First-principles data

Within r²SCAN, an O atom (bonded to 2 Ga and 1 Zn; 3.07 Å from the defect) (the higher in shift of 2 such) at an O vacancy holding one H (charge +1; as H on metal; the missing O was bonded to 1 In and 2 Ga; nearest metals Ga at 1.8 Å, In at 2.2 Å, Ga at 2.9 Å, Ga at 3.4 Å and Ga at 3.6 Å) in amorphous mixed oxide of indium, gallium and zinc in the atomic proportions 2:3:1 (remark: not checked against measurements; a learned potential made the glass; includes a lasting rearrangement of the glass; without the cell's charged background, about 0.2 eV higher per unit of positive charge; with the core hole its sign may differ) is found to have an O 1s BE shift (initial state only) vs. mean O BE of the defect-free film of 0.16 eV and a defect-induced initial-state shift in the O 1s binding energy of the same atom of 0.08 eV.
An O atom (bonded to 1 In and 2 Ga; 3.85 Å from the defect) at interstitial H (charge -1; as a hydroxyl; nearest metals Ga at 2.7 Å, In at 2.8 Å, In at 2.8 Å, Zn at 2.9 Å and In at 2.9 Å) in amorphous InGaZnO4 was studied in r²SCAN (remark: not checked against measurements; a learned potential made the glass; it may ionize in a larger cell; metals trap two of the electrons, and in HSE06 such forms are almost never as stable as charge +1; without the cell's charged background, about 0.2 eV higher per unit of positive charge; with the core hole its sign may differ), where its O 1s BE shift (initial state only) vs. mean O BE of the defect-free film equals 0.47 eV and its defect-induced initial-state shift in the O 1s binding energy of the same atom equals 0.03 eV.